Q: What does PET-OMat-S (machine-learned potential) give for a neutral Al-on-P antisite (Al_P) (next to 4 Ga) in gallium aluminum phosphide (Ga₃AlP₄) (Pmm2) (32-atom host supercell, chemical potentials taken from the elemental phases)?
A: The energy of formation is 2.92 eV.

Q: What does PET-OMat-S (machine-learned potential) give for Sb substituting for Sn in Sn2GeSe6 (P-3m1) (1 in 8) (remark: doubtful: it includes the strain energy of another functional's geometry)?
A: The substitution energy is 0.59 eV.

Task: estimate the PBEsol result for the (001) facet of wolframite nickel tungstate (4.9 Å slab).
Answer: electron affinity (EA) 6.04 eV

Task: estimate the PBEsol result for a neutral N interstitial in Hf2N2S (Immm) (25-atom cell).
Answer: maximum host-atom displacement 0.973 Å

Q: What does PBEsol give for N-site O (O_N) (next to 1 Al and 3 Ga) in gallium aluminum nitride (GaAlN₂) (Pmn2₁) (1-in-16 replacement)?
A: The unit-cell edge length a is 3.157 Å, the cell length b is 5.463 Å, the c lattice constant is 5.125 Å, the ⟨dNN⟩ (dopant site, 4-fold coordination) is 1.998 Å and the volumetric strain based on volume per atom is 1.277 %.

Task: estimate the PBE result for the (100) facet of Cd₅SSe₄ (Imm2) (8.7 Å slab).
Answer: ionization potential 5.78 eV

Task: estimate the PET-OMAD-S (machine-learned potential) result for the (010) facet of Pd₂GeSi (Pmc2₁) (6.3 Å slab).
Answer: specific surface energy 1.69 J m⁻²

Q: What does WC give for Ni-site Li (Li_Ni) (site 1 of 3) in iron nickel oxide (FeNi₅O₆) (C2/m) (1-in-10 replacement) (remark: not the ground state; doubtful: it includes the strain energy of another functional's geometry)?
A: The substitution energy is -3.56 eV.

Q: What does MACE-MPA-0 (machine-learned potential) give for zirconium niobium molybdenum carbide (Zr₂NbMoC₄) (C2/m)?
A: The V/N is 11.9 Å³ per atom.

Task: estimate the optB88-vdW result for the (110) surface of MnFePdNi (P4mm) (7.6 Å film).
Answer: work function 4.39 eV

Q: What does PBE give for CoNiPd2Ge2Si2 (Pm)?
A: The N(E) within ~0.4 eV of EF is 0.358 states/eV per atom and the alloy formation enthalpy from the Pm parent compounds CoNi₃Ge₂Si₂ and CoPd₃Ge₂Si₂ is 38.52 meV/atom.

Q: What does LDA give for a free-standing 2D crystal of Sn₂AsBr (Pmn2₁) (N = 2 layers)?
A: The ionization potential is 5.38 eV.

Q: What does r²SCAN+D3(BJ) give for a free-standing 2D crystal of In₂SeS (Pm) (1-layer)?
A: The electron affinity (EA) is 4.24 eV.

Q: What does LDA give for a free-standing 2D crystal of SnSSe (P3m1) (N = 2 layers) (remark: doubtful)?
A: The ionization potential is 6.49 eV.

Task: estimate the HSE06 result for a free-standing 2D crystal of WSSe (P-3m1) (1-layer) (remark: doubtful).
Answer: electron affinity (EA) 3.08 eV

Task: estimate the PBE result for the (100) surface of C11b NbSi2 (I4/mmm) (8.2 Å film).
Answer: N(E) within ~0.2 eV of EF 0.528 states/eV per atom